We ran PBEsol on In4N2PAs (Amm2) and found that its cell volume per atom is 20 Å3/atom.
When CH$_4$N$_2$Se (Pmc2$_1$, #26) (pressurized to 1 GPa) is calculated with r2SCAN+D3(BJ), the cell volume per atom is 11 Å3/atom.
We ran r2SCAN-L on MoZrHfTe$_6$ (P3m1, #156) (remark: doubtful: it includes the strain energy of another functional's geometry) and found that its formation energy is -0.6 eV per atom.
When ordered BaMg$_{0.75}$Zn$_{0.25}$ (P4/mmm, #123) is calculated with r2SCAN, the lattice parameter a is 4.249 Å, the unit-cell edge length c is 17.58 Å, the mass density is 3.596 g cm⁻³ and the nearest-neighbor distance averaged over all atoms is 3.691 Å.
When Cs2PdF3Br (Amm2) is calculated with HSE06, the formation energy is -2.1 eV per atom.
When Au$_4$Ti (Pnma, #62) is calculated with HSE06, the calculated VBM–CBM gap is 0.0 eV.
We ran r2SCAN+D3(BJ) on SbN$_2$F$_5$ (Immm, #71) and found that its calculated VBM–CBM gap is 4.9 eV.
We ran MEAM (force field) on D022-Ni$_3$Ti (remark: without LO-TO splitting) and found that its highest phonon wavenumber at q = 0 (without LO–TO splitting) is 338 cm^-1.
When In$_4$NP$_2$As (P3m1, #156) is calculated with PBEsol, the formation energy is 0.0 eV per atom.
We ran SevenNet-0 (machine-learned potential) on CuAgCo$_6$ (C2/m, #12) and found that its lowest zone-centre optic mode frequency (negative when imaginary) is 100.3 cm^-1.
We ran HSEsol on SnMgSTe (P4/mmm, #123) (pressurized to 2 GPa) and found that its calculated VBM–CBM gap is 0.0 eV.
We ran OFR2 on NiPtScGe$_2$ (I-4m2, #119) (remark: doubtful: it includes the strain energy of another functional's geometry) and found that its formation energy is -0.6 eV per atom.
When Al$_2$LuScO$_6$ (P-3m1, #164) is calculated with r2SCAN, the formation energy is -3.6 eV per atom.
We ran HSE06+D3 on BiSe$_2$ (C2/m, #12) and found that its lattice parameter a is 16.67 Å, its lattice parameter b is 4.159 Å, its unit-cell edge length c is 12.16 Å, its mass density is 7.290 g cm⁻³, its nearest-neighbor distance averaged over all atoms is 2.586 Å and its lattice parameter β (conventional cell) is 127.6 degrees.
When Na2ZnSiSe4 (I-4) (at 2 GPa) is calculated with PET-OMAD-S+D3(BJ) (machine-learned potential) (remark: doubtful: it relaxed to a cell whose proportions differ from the given one's by over 8%), the cell volume per atom is 22 Å3/atom.
We ran optB88-vdW on Si$_2$H$_4$O$_2$SSe (Pc, #7) (pressurized to 1 GPa) (remark: doubtful: the k-points may have missed a band edge, or a crossing of bands) and found that its electron effective mass is 0.93 m0.
When Mn2FeAs (F-43m) (-1% uniaxial strain along [111]) is calculated with r2SCAN (remark: doubtful), the density of electronic states g(E) within roughly 0.2 eV on either side of the Fermi level is 0.434 states/eV per atom, the Fermi-surface average of v$_F$ is 2.712 10⁵ m/s, the spin polarisation in the vicinity of the Fermi level is 98.28 % and the largest local magnetic moment (spin contribution) is 2.998 Bohr magnetons.
We ran OFR2 on HgAg$_2$GeSe$_2$Te$_2$ (P1, #1) (remark: doubtful: it includes the strain energy of another functional's geometry) and found that its formation energy is -0.1 eV per atom.
We ran HSE06 on OsCoBa$_2$O$_6$ (Fm-3m, #225) and found that its magnetic moment per atom is 0.5 μB/atom.
We ran HSE06+D3(BJ) on C$_{14}$H$_9$I (Pnma, #62) (pressurized to 3 GPa) and found that its calculated VBM–CBM gap is 3.2 eV.
We ran PET-MAD-S 1.6+D3(BJ) (machine-learned potential) on Cu$_2$TlCsBr$_4$ (I222, #23) and found that its incompressibility is 13 GPa.
We ran HSE06 on OsMoTa$_2$ (Fm-3m, #225) and found that its cell volume per atom is 16 Å3/atom.
When Sn$_2$Ge$_5$Se$_3$Te$_4$ (Cm, #8) (+3% isotropic strain within the (100) plane) is calculated with r2SCAN, the strain energy E$_s$ is 11.94 meV atom⁻¹ and the average in-plane normal stress (+ tensile, − compressive) is 2.131 GPa.
We ran PBEsol on KTlHg2Sb2 (P-3m1) and found that its formation energy is -0.2 eV per atom.